DFT results

Pb3HfSn2S9 (Cmmm) | r²SCAN | cell length a 6.970 Å | cell parameter along the b axis 22.10 Å | lattice constant c 4.903 Å | density ρ 5.832 g cm⁻³ | ⟨d_NN⟩ 2.580 Å